Calculated properties

SrLaTe2 (space group P-3m1) was studied in DFT (r2SCAN), where its shear modulus equals 23 GPa and its Young's modulus equals 60 GPa. Within DFT (r2SCAN), GaTh5Se4 (space group I4/m) is found to have a shear modulus of 34 GPa and a Young's modulus of 92 GPa. Within DFT (r2SCAN), CaGaGeH (space group P3m1) is found to have a shear modulus of 44 GPa and a Young's modulus of 106 GPa. Y4NiGe8 (space group Pmm2) was studied in DFT (r2SCAN), where its shear modulus equals 53 GPa and its Young's modulus equals 131 GPa.